Computed values

| crystal | symmetry | expt. | theory | remark | formation energy [eV/atom] |
|---|---|---|---|---|---|
| RbKBr2 | R-3m | - | PET-OMat-S (machine-learned potential) | - | -1.87 |
| delta-Ni<sub>2</sub>Al<sub>3</sub> | - | formation enthalpy = -0.5854 eV/atom (hexagonal, 298 K) | HSE | - | -0.68 |
| Co-Ga-Al compound Co<sub>2</sub>GaAl | P4/mmm | - | r²SCAN | - | -0.36 |
| Ga2AlP3 | C2221 | - | AM05 | doubtful: it includes the strain energy of another functional's geometry | -0.45 |
| InAl4P3As2 | I-4m2 | - | GGA-PBEsol | - | -0.45 |
| cesium rubidium sulfide (CsRbS) | F-43m | - | MS1 | - | -1.11 |
| Sr2PdCu | R3m | - | HSE | - | -0.40 |
| La-Y-Ag compound LaY<sub>3</sub>Ag<sub>2</sub> | P4/mmm | - | r²SCAN | - | -0.21 |
| Ba2SrTeS2 | Cm | - | PET-OMat-S (machine-learned potential) | - | -1.94 |
| Ta-Nb-Pt compound TaNbPt<sub>3</sub> | Cmcm | - | PET-OMAD-S (machine-learned potential) | - | -0.62 |
| Ta<sub>2</sub>W<sub>2</sub>CN<sub>3</sub> | Pmm2 | - | HSE | doubtful: it includes the strain energy of another functional's geometry | -0.51 |
| Cd<sub>2</sub>Zn<sub>3</sub>S<sub>3</sub>Se<sub>2</sub> | Imm2 | - | DFT-LDA | - | -0.72 |
| magnesium antimonide (MgSb<sub>2</sub>) | Pna2<sub>1</sub> | - | optPBE-vdW | - | -0.16 |
| Pb<sub>3</sub>Si<sub>3</sub>Ge<sub>2</sub> | Pmm2 | - | HSE | - | 0.31 |
| nickel oxide (Ni<sub>3</sub>O<sub>4</sub>) | Cmmm | - | RPA@r²SCAN | not the ground state; doubtful | -0.80 |
| CsNaCdSnS<sub>4</sub> | I-4 | - | SCAN | - | -0.97 |